[LDA] ReWNbS6, sheet, +0.5% uniaxial strain in its plane, at right angles to a shortest lattice vector: ionisation energy = 6.0 eV